Computed values

DFT-HSE06 run on BaO5Si2 (No. 15) finished: computed bandgap energy = 6.57 eV
DFT-r2SCAN run on Ce5Cu19P12 (No. 157) finished: saturation magnetization = 0.030 T, degree of spin polarisation at the Fermi energy = -7 %
DFT-HSE06 run on CsNiUTe3 (Cmcm) finished: computed bandgap energy = 1.23 eV
DFT-r2SCAN run on Au4Sb3Sn (No. 44), 121Sb nuclear gamma resonance (NGR) spectrum finished: mean isomer shift δ with respect to InSb = -2.94 mm/s
DFT-r2SCAN run on KLa(SO4)2·H2O (No. 154) finished: first-order pressure coefficient of the electronic gap = 114 meV/GPa, computed band gap volume deformation potential = -5.30 eV, computed volume deformation potential of the minimum direct band gap = -5.25 eV, bulk modulus of elasticity = 46.6 GPa
DFT-r2SCAN run on AgAuPd2 (No. 74) finished: ρλ product along the least favorable axis = 12.9 ×10⁻¹⁶ Ω m²
DFT-r2SCAN run on Ge2O7ThYb (No. 5) finished: heat of formation = -2.73 eV per atom
r²SCAN+rVV10 run on CaCuLaSe3 (No. 63) finished: DOS effective mass m_d* of the conduction band = 1.1 mₑ, effective density of states at the conduction band edge at 300 K = 2.9e+19 cm^-3, energy distance from the lowest conduction band to the next = 0.20 eV, m_h = 1.6 mₑ, DOS effective mass m*_DOS (holes) = 2.2 mₑ, effective density of states at the valence band edge at 300 K = 8.4e+19 cm^-3
DFT-HSE06 run on ClLuO3Ti (No. 12) finished: computed direct gap E_g^dir = 4.85 eV, computed electronic band gap E_g with SOC included = 4.77 eV
DFT-r2SCAN run on Mo3PtTi4 (No. 47) finished: ε_1 at 633 nm = -3.8, ε″(633 nm) = 23
r²SCAN+rVV10 run on C7H7ClN2 (No. 9) finished: bulk modulus B = 17 GPa
DFT-r2SCAN run on Ti3NbC2P2 (P3m1) finished: bulk modulus B = 206 GPa